Relaxed structures from a DFT study of Sn on Si's site at the Si core of the basal 90° Shockley partial in SiC (P63mc)

They can include metastable forms and reference structures, such as a clean host or a free molecule. Learned potentials proposed many of the starting structures, and made any amorphous part.

The defect in the dipole's cell (C448Si447Sn), relaxed in r2SCAN:
896
Lattice="19.5304 -20.1947 -1.4829 17.7455 20.1947 1.5496 0 0 12.3107" pbc="T T T"
C 7.012 -2.979 -0.085
Si 5.334 -2.253 -0.104
C 19.109 -17.969 -0.034
Si 20.906 -17.345 -0.035
C 20.987 -15.452 -0.01
C 15.695 -15.421 -0.013
Si 17.468 -14.8 -0.008
Si 22.779 -14.828 -0.004
C 17.502 -12.907 0.014
C 22.816 -12.923 0.023
Si 15.739 -12.273 0.015
Si 21.043 -12.287 0.021
Si 26.389 -12.315 0.046
C 10.429 -10.411 0.024
C 15.737 -10.394 0.033
C 21.051 -10.393 0.04
Si 13.963 -9.776 0.033
Si 19.272 -9.76 0.041
Si 24.619 -9.75 0.049
C 8.648 -7.949 0.005
Si 10.42 -7.355 0.037
C 31.813 -5.316 0.029
Si 6.935 -4.852 -0.033
Si 28.177 -4.576 0.039
C 33.739 -2.812 -0.005
C 28.163 -2.595 0.005
Si 31.971 -2.149 -0.02
C 26.399 -10.398 0.052
C 13.94 -7.898 0.051
C 19.248 -7.864 0.06
C 24.614 -7.834 0.064
C 29.973 -7.825 0.053
Si 15.695 -7.257 0.06
Si 21.02 -7.232 0.065
Si 26.398 -7.18 0.066
C 10.411 -5.506 0.061
C 15.642 -5.374 0.085
C 20.965 -5.341 0.086
C 26.38 -5.259 0.078
Si 12.138 -4.817 0.084
Si 17.39 -4.727 0.09
Si 22.735 -4.696 0.093
C 12.082 -2.933 0.132
C 17.274 -2.835 0.113
C 22.618 -2.801 0.121
Si 15.479 -2.218 0.124
Si 20.789 -2.187 0.116
Si 26.196 -2.112 0.096
C 20.57 -0.303 0.135
C 25.729 -0.306 0.118
Si 18.764 0.323 0.127
Si 10.32 -2.406 0.156
C 15.251 -0.333 0.151
Si 13.425 0.279 0.197
Si 23.999 0.359 0.152
C 9.896 -0.573 0.451
C 8.309 -0.558 1.101
C 29.667 -0.192 1.322
C 4.439 -2.875 1.447
Si 7.89 -2.391 1.441
C 2.934 -0.318 1.412
Si 4.762 0.293 1.365
Si 31.444 0.387 1.427
C 4.941 2.184 1.429
Si 6.78 2.768 1.438
Si 18.252 -17.332 1.508
C 23.659 -15.472 1.531
C 18.333 -15.44 1.528
Si 14.842 -14.77 1.53
Si 20.114 -14.812 1.532
Si 7.767 -7.349 1.537
C 7.779 -5.493 1.52
C 31.002 -2.76 1.534
Si 2.715 -2.214 1.45
Si 34.673 -2.185 1.527
Si 29.211 -2.05 1.51
C 34.887 -0.291 1.491
Si 36.69 0.333 1.501
C 31.599 2.279 1.501
Si 33.371 2.886 1.513
Si 28.181 3.062 1.526
C 6.822 4.676 1.494
C 28.195 4.9 1.544
Si 29.96 5.468 1.541
Si 10.43 10.438 1.544
C 15.8 12.31 1.531
C 21.1 12.284 1.533
Si 17.585 12.932 1.527
Si 22.871 12.888 1.534
Si 12.242 12.975 1.529
C 17.646 14.824 1.506
C 22.909 14.764 1.511
Si 14.101 15.485 1.504
Si 19.436 15.452 1.501
C 19.557 17.349 1.469
Si 17.814 17.995 1.471
C 14.861 -12.889 1.551
C 20.153 -12.914 1.555
C 25.489 -12.946 1.577
Si 13.095 -12.265 1.553
Si 18.385 -12.282 1.556
Si 23.713 -12.296 1.567
C 13.089 -10.401 1.569
C 18.388 -10.394 1.575
C 23.725 -10.391 1.584
Si 11.314 -9.803 1.566
Si 16.614 -9.763 1.577
Si 21.942 -9.756 1.583
Si 27.291 -9.749 1.594
C 11.302 -7.942 1.577
C 16.587 -7.874 1.596
C 21.926 -7.853 1.601
C 27.296 -7.82 1.602
Si 13.053 -7.296 1.592
Si 18.35 -7.243 1.602
Si 23.705 -7.213 1.607
Si 29.079 -7.171 1.591
C 13.018 -5.423 1.619
C 18.293 -5.355 1.624
C 23.662 -5.314 1.626
C 29.092 -5.235 1.579
Si 9.542 -4.916 1.601
Si 14.751 -4.751 1.628
Si 20.051 -4.715 1.63
Si 25.442 -4.651 1.631
Si 30.925 -4.661 1.566
C 10.51 2.086 1.648
C 15.936 2.203 1.648
C 21.249 2.229 1.642
C 26.431 2.541 1.62
Si 12.303 2.77 1.646
Si 17.699 2.838 1.637
Si 22.99 2.872 1.64
C 12.237 4.673 1.603
C 17.614 4.727 1.609
C 22.923 4.759 1.607
Si 8.628 5.287 1.561
Si 14.02 5.332 1.602
Si 19.379 5.365 1.604
Si 24.664 5.438 1.593
C 8.637 7.219 1.555
C 13.992 7.24 1.578
C 19.339 7.258 1.581
C 24.643 7.307 1.576
C 29.961 7.333 1.56
Si 12.204 7.865 1.569
Si 17.559 7.88 1.577
Si 22.868 7.896 1.577
Si 28.182 7.927 1.563
C 12.207 9.779 1.551
C 17.55 9.771 1.556
C 22.856 9.768 1.561
Si 15.777 10.408 1.551
Si 21.088 10.398 1.555
Si 26.397 10.383 1.565
C 9.557 -3.086 1.666
C 14.649 -2.858 1.66
C 19.931 -2.822 1.653
C 25.349 -2.75 1.668
Si 12.866 -2.259 1.68
Si 18.122 -2.201 1.653
Si 23.485 -2.158 1.665
C 17.915 -0.316 1.667
C 23.223 -0.279 1.716
Si 16.102 0.309 1.68
Si 21.416 0.338 1.679
C 12.575 -0.376 1.763
Sn 26.707 0.467 1.824
Si 10.704 0.186 1.891
Si 7.493 0.207 2.747
C 5.621 -0.36 2.875
Si 28.969 0.561 2.873
C 19.109 -17.97 3.045
Si 20.906 -17.345 3.043
Si 6.935 -4.852 3.045
C 7.012 -2.979 2.993
Si 5.334 -2.253 2.974
C 32.253 -0.262 2.989
Si 2.077 0.321 2.959
Si 34.049 0.35 3.027
C 7.686 2.105 2.967
C 2.245 2.213 2.982
C 29.029 2.413 3.047
Si 4.059 2.826 2.976
Si 30.787 2.957 3.049
Si 5.932 5.332 3.034
C 14.977 14.841 3.046
C 20.29 14.808 3.044
Si 22.071 15.423 3.041
Si 16.78 15.465 3.041
C 16.899 17.363 3.015
C 20.987 -15.452 3.068
C 15.695 -15.422 3.066
Si 17.468 -14.8 3.071
Si 22.779 -14.828 3.074
C 17.502 -12.907 3.092
C 22.816 -12.923 3.1
Si 15.739 -12.273 3.093
Si 21.043 -12.288 3.099
Si 26.39 -12.316 3.123
C 10.429 -10.412 3.102
C 15.737 -10.394 3.112
C 21.051 -10.393 3.117
C 26.399 -10.398 3.13
Si 13.964 -9.776 3.112
Si 19.272 -9.76 3.119
Si 24.619 -9.75 3.127
C 8.648 -7.949 3.082
C 13.94 -7.898 3.129
C 19.248 -7.864 3.138
C 24.614 -7.834 3.142
C 29.973 -7.825 3.13
Si 10.42 -7.355 3.115
Si 15.695 -7.257 3.138
Si 21.02 -7.233 3.143
Si 26.398 -7.181 3.144
C 10.411 -5.506 3.139
C 31.814 -5.318 3.107
Si 28.18 -4.579 3.12
C 33.74 -2.812 3.073
C 28.169 -2.604 3.093
Si 31.973 -2.151 3.06
C 34.214 2.241 3.051
Si 9.545 2.693 3.138
C 9.528 4.627 3.118
C 14.935 4.711 3.147
C 20.275 4.738 3.148
C 30.822 4.827 3.074
C 25.541 4.854 3.144
Si 11.321 5.297 3.132
Si 16.709 5.354 3.143
Si 22.031 5.381 3.142
Si 27.301 5.477 3.094
C 11.311 7.221 3.11
C 16.671 7.252 3.119
C 21.996 7.268 3.12
C 27.296 7.336 3.101
Si 9.531 7.865 3.095
Si 14.885 7.873 3.114
Si 20.22 7.883 3.117
Si 25.519 7.917 3.112
C 9.537 9.788 3.083
C 14.882 9.773 3.093
C 20.207 9.768 3.097
C 25.511 9.777 3.105
Si 13.105 10.417 3.087
Si 18.438 10.404 3.091
Si 23.737 10.388 3.097
C 13.127 12.329 3.071
C 18.458 12.3 3.07
C 23.739 12.261 3.078
Si 14.921 12.944 3.066
Si 20.234 12.919 3.068
C 15.642 -5.374 3.162
C 20.965 -5.341 3.164
C 26.381 -5.261 3.161
Si 12.138 -4.817 3.162
Si 17.39 -4.727 3.167
Si 22.735 -4.697 3.172
C 12.082 -2.933 3.209
C 17.274 -2.835 3.19
C 22.617 -2.802 3.2
Si 10.32 -2.406 3.233
Si 15.479 -2.218 3.201
Si 20.789 -2.188 3.194
Si 26.203 -2.115 3.246
C 15.251 -0.333 3.228
C 20.57 -0.304 3.212
Si 18.765 0.323 3.203
C 13.244 2.172 3.198
C 18.603 2.215 3.18
C 23.871 2.256 3.187
Si 15.018 2.819 3.182
Si 20.356 2.851 3.176
Si 25.566 2.995 3.173
Si 13.425 0.279 3.274
Si 24.038 0.359 3.29
C 9.896 -0.573 3.529
C 25.774 -0.308 3.516
C 8.309 -0.558 4.178
C 29.664 -0.199 4.428
Si 4.761 0.293 4.442
C 4.439 -2.875 4.525
Si 7.89 -2.39 4.519
Si 2.715 -2.214 4.528
C 2.934 -0.318 4.489
Si 31.445 0.388 4.525
C 4.941 2.184 4.507
Si 6.78 2.768 4.516
C 19.557 17.349 4.547
Si 17.814 17.995 4.548
C 18.011 19.892 4.522
Si 18.251 -17.332 4.587
C 23.659 -15.472 4.609
C 18.332 -15.441 4.606
Si 14.836 -14.775 4.607
Si 20.114 -14.812 4.61
C 14.858 -12.892 4.628
C 20.153 -12.914 4.633
Si 13.093 -12.27 4.63
Si 18.385 -12.283 4.634
Si 23.713 -12.297 4.645
C 13.088 -10.404 4.646
Si 11.314 -9.804 4.644
Si 7.767 -7.349 4.615
C 7.779 -5.493 4.598
Si 30.927 -4.662 4.644
C 31.005 -2.761 4.613
Si 34.674 -2.186 4.606
Si 29.214 -2.058 4.59
C 34.888 -0.291 4.572
Si 36.691 0.333 4.58
C 31.598 2.279 4.582
Si 33.371 2.885 4.594
Si 28.17 3.022 4.607
C 6.822 4.676 4.572
C 28.181 4.871 4.619
Si 8.628 5.287 4.638
Si 29.951 5.455 4.618
C 8.637 7.219 4.633
C 29.956 7.324 4.637
Si 12.204 7.865 4.647
Si 28.181 7.926 4.641
C 12.207 9.778 4.628
C 17.55 9.771 4.634
C 22.855 9.769 4.639
Si 10.43 10.438 4.622
Si 15.777 10.408 4.628
Si 21.088 10.398 4.633
Si 26.397 10.383 4.643
C 15.8 12.31 4.608
C 21.099 12.284 4.611
Si 17.585 12.932 4.605
Si 22.871 12.888 4.612
Si 12.242 12.974 4.607
C 17.646 14.824 4.584
C 22.909 14.764 4.588
Si 14.101 15.484 4.582
Si 19.436 15.452 4.578
C 25.489 -12.947 4.655
C 18.388 -10.394 4.653
C 23.725 -10.392 4.661
Si 16.614 -9.764 4.654
Si 21.941 -9.758 4.661
Si 27.291 -9.75 4.672
C 11.302 -7.943 4.654
C 16.587 -7.875 4.674
C 21.924 -7.856 4.679
C 27.296 -7.823 4.679
Si 13.053 -7.296 4.67
Si 18.35 -7.243 4.68
Si 23.702 -7.218 4.684
Si 29.08 -7.173 4.669
C 13.018 -5.423 4.697
C 18.292 -5.356 4.702
C 23.657 -5.323 4.705
C 29.094 -5.239 4.658
Si 9.542 -4.916 4.679
Si 14.75 -4.751 4.706
Si 20.05 -4.715 4.707
Si 25.437 -4.669 4.719
C 9.557 -3.086 4.744
C 14.649 -2.859 4.737
C 19.929 -2.822 4.729
Si 18.121 -2.201 4.73
Si 23.476 -2.164 4.749
C 17.913 -0.316 4.743
C 10.51 2.086 4.725
C 15.936 2.203 4.725
C 21.246 2.229 4.72
C 26.436 2.379 4.705
Si 12.303 2.77 4.724
Si 17.699 2.838 4.715
Si 22.986 2.875 4.718
C 12.237 4.673 4.681
C 17.614 4.727 4.686
C 22.92 4.761 4.686
Si 14.02 5.332 4.679
Si 19.378 5.365 4.682
Si 24.66 5.442 4.676
C 13.992 7.24 4.655
C 19.339 7.258 4.659
C 24.64 7.31 4.657
Si 17.558 7.88 4.655
Si 22.867 7.898 4.656
C 25.334 -2.786 4.77
Si 12.866 -2.259 4.758
C 12.574 -0.376 4.84
C 23.191 -0.284 4.804
Si 16.101 0.309 4.757
Si 21.403 0.336 4.761
Si 10.704 0.186 4.968
Si 26.618 0.528 4.984
Si 7.493 0.207 5.825
Si 28.837 0.549 5.905
C 5.622 -0.36 5.953
Si 2.077 0.321 6.037
C 7.686 2.105 6.045
C 19.109 -17.97 6.123
Si 20.906 -17.346 6.121
C 20.987 -15.452 6.145
C 15.692 -15.424 6.143
Si 17.466 -14.801 6.148
Si 6.935 -4.852 6.122
C 7.012 -2.979 6.071
Si 5.334 -2.253 6.051
Si 31.974 -2.151 6.139
C 32.255 -0.264 6.073
Si 34.049 0.35 6.109
C 2.245 2.213 6.06
C 34.213 2.24 6.13
C 29.013 2.396 6.125
Si 4.059 2.826 6.054
Si 30.773 2.946 6.127
Si 5.932 5.332 6.112
C 13.127 12.329 6.149
C 18.458 12.3 6.148
Si 14.921 12.944 6.144
Si 20.234 12.919 6.146
C 14.977 14.841 6.124
C 20.29 14.808 6.122
Si 22.071 15.423 6.118
Si 16.78 15.465 6.119
C 16.899 17.363 6.093
Si 22.779 -14.828 6.152
C 17.501 -12.908 6.169
C 22.816 -12.923 6.178
Si 15.738 -12.275 6.17
Si 21.043 -12.288 6.177
Si 26.39 -12.316 6.201
C 10.429 -10.414 6.179
C 15.736 -10.396 6.189
C 21.051 -10.393 6.196
C 26.399 -10.399 6.207
Si 13.963 -9.777 6.189
Si 19.272 -9.761 6.196
Si 24.619 -9.752 6.205
C 8.648 -7.949 6.16
C 13.94 -7.899 6.207
C 19.248 -7.865 6.216
C 24.615 -7.836 6.22
C 29.974 -7.826 6.209
Si 10.42 -7.354 6.192
Si 15.695 -7.258 6.215
Si 21.019 -7.234 6.221
Si 26.4 -7.187 6.224
C 10.412 -5.506 6.217
C 15.642 -5.374 6.24
C 20.963 -5.343 6.242
C 26.385 -5.27 6.24
C 31.814 -5.318 6.186
Si 12.138 -4.817 6.239
Si 17.389 -4.728 6.245
Si 22.731 -4.7 6.249
Si 28.178 -4.581 6.195
C 33.741 -2.812 6.151
C 28.169 -2.604 6.164
Si 9.545 2.693 6.216
Si 25.571 2.967 6.243
C 9.528 4.627 6.196
C 14.934 4.711 6.225
C 20.273 4.738 6.225
C 25.546 4.831 6.209
C 30.815 4.819 6.152
Si 11.321 5.297 6.21
Si 16.708 5.354 6.22
Si 22.028 5.382 6.219
Si 27.301 5.468 6.168
C 11.311 7.22 6.188
C 16.671 7.252 6.197
C 21.994 7.268 6.197
C 27.295 7.329 6.177
Si 9.531 7.865 6.172
Si 14.885 7.873 6.191
Si 20.219 7.884 6.194
Si 25.519 7.917 6.19
C 9.537 9.788 6.161
C 14.882 9.773 6.171
C 20.207 9.768 6.175
C 25.512 9.777 6.183
Si 13.105 10.417 6.165
Si 18.438 10.404 6.169
Si 23.737 10.388 6.175
C 23.739 12.261 6.156
C 12.083 -2.932 6.287
C 17.272 -2.835 6.268
C 22.608 -2.807 6.279
Si 10.32 -2.406 6.311
Si 15.478 -2.218 6.278
Si 20.783 -2.189 6.273
Si 26.216 -2.084 6.292
C 15.249 -0.333 6.305
C 20.558 -0.306 6.292
Si 18.758 0.322 6.282
Si 24.036 0.365 6.347
C 13.243 2.172 6.275
C 18.601 2.215 6.258
C 23.867 2.258 6.263
Si 15.017 2.819 6.259
Si 20.353 2.851 6.253
Si 13.424 0.279 6.352
C 25.833 -0.226 6.47
C 9.896 -0.573 6.607
C 8.309 -0.558 7.256
C 29.625 -0.194 7.475
Si 4.762 0.293 7.52
C 4.439 -2.875 7.603
Si 7.89 -2.391 7.597
Si 2.716 -2.214 7.606
C 2.935 -0.318 7.567
Si 31.417 0.387 7.591
C 4.941 2.183 7.585
Si 6.78 2.768 7.593
C 6.822 4.676 7.649
C 19.557 17.349 7.625
Si 17.814 17.995 7.627
C 18.012 19.891 7.601
Si 18.25 -17.333 7.663
C 23.659 -15.472 7.687
C 18.331 -15.441 7.683
Si 14.835 -14.775 7.685
Si 20.113 -14.813 7.688
C 14.858 -12.893 7.706
C 20.152 -12.914 7.711
C 25.489 -12.947 7.732
Si 13.092 -12.27 7.707
Si 18.384 -12.283 7.712
Si 23.713 -12.297 7.723
C 13.088 -10.404 7.723
C 18.388 -10.395 7.731
C 23.725 -10.392 7.739
Si 11.313 -9.804 7.721
Si 16.613 -9.764 7.732
Si 21.941 -9.757 7.739
C 11.302 -7.943 7.731
Si 7.767 -7.349 7.692
Si 13.053 -7.296 7.747
Si 29.08 -7.173 7.746
C 7.779 -5.493 7.676
C 29.093 -5.238 7.735
Si 30.925 -4.66 7.721
C 31 -2.759 7.689
Si 34.674 -2.186 7.684
Si 29.208 -2.052 7.663
C 34.889 -0.292 7.651
Si 36.691 0.333 7.659
C 31.591 2.276 7.658
Si 33.365 2.883 7.67
Si 28.168 3.023 7.683
C 28.18 4.87 7.697
Si 8.628 5.287 7.716
Si 24.663 5.431 7.747
Si 29.95 5.453 7.696
C 8.637 7.219 7.71
C 13.992 7.24 7.733
C 19.338 7.259 7.736
C 24.643 7.302 7.731
C 29.955 7.322 7.715
Si 12.204 7.864 7.725
Si 17.558 7.88 7.732
Si 22.868 7.895 7.732
Si 28.18 7.923 7.718
C 12.207 9.778 7.706
C 17.55 9.771 7.712
C 22.856 9.767 7.716
Si 10.43 10.437 7.7
Si 15.776 10.408 7.706
Si 21.089 10.397 7.71
Si 26.398 10.383 7.72
C 15.8 12.31 7.686
C 21.1 12.284 7.689
Si 17.585 12.931 7.683
Si 22.871 12.888 7.69
Si 12.243 12.974 7.685
C 17.646 14.824 7.662
C 22.909 14.764 7.666
Si 14.102 15.484 7.66
Si 19.436 15.452 7.656
Si 27.292 -9.752 7.75
C 16.586 -7.875 7.751
C 21.925 -7.854 7.757
C 27.298 -7.826 7.757
Si 18.349 -7.244 7.757
Si 23.704 -7.215 7.761
C 13.018 -5.423 7.774
C 18.29 -5.356 7.779
C 23.661 -5.318 7.781
Si 9.542 -4.916 7.757
Si 14.75 -4.751 7.784
Si 20.048 -4.716 7.785
Si 25.442 -4.656 7.785
C 9.557 -3.086 7.821
C 14.649 -2.858 7.815
C 19.924 -2.824 7.807
C 25.343 -2.758 7.82
Si 12.866 -2.259 7.836
Si 18.118 -2.202 7.808
Si 23.476 -2.163 7.819
C 17.907 -0.317 7.821
Si 16.099 0.309 7.835
Si 21.404 0.336 7.83
C 10.51 2.086 7.803
C 15.934 2.203 7.803
C 21.245 2.229 7.796
C 26.432 2.388 7.786
Si 12.303 2.77 7.801
Si 17.697 2.838 7.792
Si 22.984 2.876 7.794
C 12.237 4.673 7.759
C 17.612 4.727 7.764
C 22.92 4.761 7.761
Si 14.02 5.332 7.757
Si 19.377 5.366 7.759
C 12.575 -0.376 7.918
C 23.201 -0.284 7.866
Si 10.704 0.186 8.046
Si 26.616 0.541 8.028
Si 7.493 0.207 8.903
C 5.622 -0.36 9.03
Si 28.83 0.551 8.973
C 7.012 -2.979 9.148
Si 5.334 -2.253 9.129
C 32.241 -0.262 9.142
Si 2.078 0.321 9.115
C 7.686 2.105 9.123
C 2.245 2.212 9.138
Si 4.059 2.826 9.132
C 19.109 -17.97 9.199
Si 20.906 -17.346 9.198
C 20.987 -15.452 9.223
C 15.692 -15.423 9.22
Si 17.466 -14.801 9.225
Si 22.779 -14.828 9.229
C 17.501 -12.908 9.247
Si 15.738 -12.274 9.248
C 8.648 -7.949 9.237
Si 6.935 -4.852 9.2
C 33.738 -2.811 9.228
C 28.166 -2.602 9.238
Si 31.969 -2.149 9.215
Si 34.041 0.35 9.182
C 34.21 2.24 9.207
C 29.011 2.397 9.2
Si 30.77 2.945 9.204
C 30.814 4.818 9.23
Si 5.932 5.332 9.19
Si 27.3 5.468 9.246
C 9.538 9.787 9.239
C 14.882 9.773 9.248
Si 13.105 10.417 9.243
Si 18.438 10.404 9.247
C 13.127 12.329 9.227
C 18.458 12.3 9.225
C 23.739 12.261 9.234
Si 14.921 12.944 9.222
Si 20.234 12.919 9.223
C 14.977 14.841 9.203
C 20.29 14.808 9.2
Si 22.071 15.422 9.196
Si 16.78 15.465 9.197
C 16.899 17.363 9.171
C 22.816 -12.923 9.256
Si 21.043 -12.288 9.254
Si 26.39 -12.316 9.279
C 10.429 -10.412 9.256
C 15.736 -10.395 9.266
C 21.051 -10.393 9.273
C 26.399 -10.399 9.285
Si 13.963 -9.776 9.266
Si 19.272 -9.761 9.274
Si 24.619 -9.751 9.282
C 13.94 -7.898 9.284
C 19.248 -7.865 9.293
C 24.614 -7.836 9.297
C 29.973 -7.825 9.286
Si 10.42 -7.355 9.27
Si 15.695 -7.257 9.293
Si 21.019 -7.234 9.298
Si 26.399 -7.185 9.297
C 10.411 -5.506 9.294
C 15.642 -5.374 9.318
C 20.963 -5.343 9.319
C 26.383 -5.268 9.309
C 31.813 -5.316 9.263
Si 12.138 -4.817 9.317
Si 17.389 -4.727 9.323
Si 22.731 -4.7 9.325
Si 28.177 -4.578 9.271
C 17.273 -2.835 9.347
Si 20.782 -2.189 9.347
C 18.6 2.216 9.334
C 23.864 2.259 9.338
Si 9.545 2.693 9.294
Si 15.017 2.819 9.337
Si 20.352 2.852 9.329
Si 25.568 2.97 9.321
C 9.529 4.627 9.273
C 14.935 4.711 9.303
C 20.273 4.738 9.302
C 25.545 4.833 9.287
Si 11.321 5.297 9.288
Si 16.709 5.354 9.298
Si 22.028 5.382 9.296
C 11.311 7.22 9.266
C 16.671 7.252 9.275
C 21.994 7.269 9.274
C 27.295 7.329 9.255
Si 9.532 7.864 9.25
Si 14.885 7.873 9.269
Si 20.219 7.884 9.272
Si 25.519 7.917 9.264
C 20.207 9.768 9.252
C 25.511 9.777 9.259
Si 23.737 10.388 9.252
C 12.083 -2.933 9.365
C 22.608 -2.807 9.35
Si 10.32 -2.406 9.389
Si 15.478 -2.218 9.357
Si 26.213 -2.084 9.355
C 15.25 -0.333 9.384
C 20.554 -0.306 9.36
Si 13.424 0.279 9.43
Si 18.756 0.322 9.356
Si 24.027 0.366 9.412
C 13.243 2.172 9.353
C 25.822 -0.227 9.498
C 9.896 -0.573 9.684
C 8.309 -0.558 10.334
C 2.935 -0.318 10.645
C 29.618 -0.189 10.552
Si 4.762 0.293 10.598
Si 18.251 -17.332 10.74
C 4.439 -2.875 10.68
Si 7.89 -2.391 10.674
Si 2.716 -2.214 10.684
Si 29.204 -2.049 10.739
C 34.889 -0.292 10.723
Si 36.691 0.333 10.734
Si 31.415 0.389 10.665
C 4.941 2.183 10.662
C 31.59 2.277 10.735
Si 6.78 2.768 10.671
Si 33.365 2.883 10.747
C 6.822 4.676 10.727
C 17.646 14.824 10.739
C 22.909 14.764 10.744
Si 14.1 15.485 10.738
Si 19.437 15.452 10.734
C 19.557 17.349 10.702
Si 17.815 17.995 10.704
C 18.014 19.891 10.678
C 23.659 -15.472 10.764
C 18.332 -15.441 10.761
Si 14.838 -14.774 10.762
Si 20.114 -14.812 10.765
C 14.86 -12.891 10.783
C 20.153 -12.914 10.788
C 25.489 -12.947 10.81
Si 13.095 -12.266 10.784
Si 18.385 -12.282 10.789
Si 23.713 -12.297 10.8
C 13.089 -10.401 10.8
C 18.388 -10.394 10.808
C 23.725 -10.392 10.817
Si 11.313 -9.803 10.798
Si 16.613 -9.763 10.809
Si 21.941 -9.758 10.816
Si 27.291 -9.749 10.828
C 11.301 -7.942 10.809
C 16.587 -7.874 10.829
C 21.924 -7.855 10.834
C 27.296 -7.821 10.835
Si 7.767 -7.349 10.77
Si 13.053 -7.296 10.825
Si 18.35 -7.243 10.835
Si 23.703 -7.217 10.839
Si 29.079 -7.171 10.824
C 7.779 -5.493 10.753
C 29.091 -5.235 10.812
Si 9.542 -4.916 10.834
Si 30.924 -4.658 10.799
C 30.998 -2.756 10.767
Si 34.673 -2.185 10.76
Si 28.167 3.022 10.76
C 12.237 4.673 10.836
C 17.614 4.727 10.842
C 22.919 4.763 10.837
C 28.179 4.871 10.775
Si 8.628 5.287 10.794
Si 14.02 5.332 10.835
Si 19.378 5.365 10.837
Si 24.659 5.443 10.819
Si 29.95 5.453 10.774
C 8.637 7.219 10.788
C 13.992 7.24 10.811
C 19.339 7.258 10.814
C 24.64 7.31 10.805
C 29.955 7.323 10.793
Si 12.204 7.865 10.802
Si 17.558 7.88 10.81
Si 22.867 7.898 10.809
Si 28.18 7.925 10.795
C 12.207 9.778 10.784
C 17.55 9.771 10.789
C 22.855 9.769 10.794
Si 10.43 10.438 10.777
Si 15.777 10.408 10.784
Si 21.088 10.398 10.788
Si 26.397 10.383 10.797
C 15.8 12.31 10.764
C 21.099 12.284 10.766
Si 17.585 12.931 10.761
Si 22.871 12.888 10.767
Si 12.242 12.975 10.763
C 13.018 -5.423 10.852
C 18.292 -5.355 10.857
C 23.658 -5.321 10.857
Si 14.75 -4.751 10.861
Si 20.05 -4.715 10.863
Si 25.437 -4.665 10.852
C 9.557 -3.086 10.899
C 14.649 -2.858 10.893
C 19.929 -2.822 10.886
C 25.334 -2.78 10.874
Si 12.866 -2.259 10.914
Si 18.121 -2.201 10.887
Si 23.473 -2.163 10.889
C 17.914 -0.316 10.9
C 23.175 -0.285 10.922
Si 16.102 0.31 10.914
Si 21.394 0.337 10.898
C 10.51 2.086 10.881
C 15.936 2.203 10.881
C 21.243 2.23 10.872
C 26.432 2.383 10.861
Si 12.303 2.77 10.879
Si 17.698 2.838 10.87
Si 22.982 2.877 10.87
C 12.575 -0.376 10.996
Si 10.704 0.186 11.124
Si 26.601 0.528 11.058
Si 7.493 0.207 11.98
C 5.622 -0.36 12.108
Si 28.836 0.553 12.062
C 32.253 -0.263 12.21
Si 2.077 0.321 12.192
C 7.686 2.105 12.2
C 2.245 2.213 12.215
Si 4.059 2.826 12.209
C 16.899 17.363 12.248
Si 34.048 0.35 12.255
C 34.213 2.241 12.282
C 29.011 2.402 12.282
Si 30.773 2.947 12.282
C 30.817 4.821 12.308
Si 5.932 5.332 12.267
Si 27.301 5.477 12.323
C 11.311 7.221 12.343
C 27.296 7.335 12.332
Si 9.531 7.865 12.328
Si 14.885 7.873 12.347
Si 20.22 7.884 12.35
Si 25.519 7.917 12.343
C 9.537 9.788 12.317
C 14.882 9.773 12.326
C 20.207 9.768 12.33
C 25.511 9.777 12.337
Si 13.105 10.417 12.32
Si 18.438 10.404 12.325
Si 23.737 10.388 12.33
C 13.127 12.329 12.304
C 18.458 12.3 12.303
C 23.739 12.261 12.311
Si 14.921 12.945 12.299
Si 20.234 12.919 12.301
C 14.977 14.841 12.28
C 20.29 14.808 12.278
Si 22.071 15.423 12.274
Si 16.78 15.465 12.274
C 13.244 2.172 12.431
C 18.603 2.215 12.413
C 23.866 2.258 12.412
Si 9.545 2.693 12.372
Si 15.018 2.819 12.415
Si 20.355 2.851 12.409
Si 25.564 2.998 12.388
C 9.528 4.627 12.351
C 14.935 4.711 12.38
C 20.275 4.738 12.381
C 25.539 4.855 12.352
Si 11.321 5.297 12.365
Si 16.709 5.354 12.376
Si 22.031 5.381 12.375
C 16.671 7.252 12.352
C 21.996 7.268 12.352
C 18.012 19.891 13.755
